compound, space group, system, theory, remark, result
Sc3AsS2, "P-3m1, #164", -, PET-MAD-S 1.6 (machine-learned potential), -, B0 90 GPa
ordered Sb2S1.5Te1.5, "P2/m, #10", "free-standing 2D crystal, 3 layers", r²SCAN+D3(BJ), "doubtful: the cells may differ in a second way, such as a distortion that only some of them made, so their differences needn't come from the stated change", EA 4.79 eV
Zr4SiC2, "Cmcm, #63", "substitutional P impurity at the C site, 1 in 8", DFT-PBEsol, doubtful: it relaxed to a cell whose proportions differ from the given one's by over 8%, ΔE_sub -0.65 eV
InGa5As3Sb3, "Pm, #6", "neutral antisite In on the As sublattice (site 3 of 3), 24-atom cell, from the pure elements", DFT-HSE06, doubtful: it includes the strain energy of another functional's geometry, formation energy 2.12 eV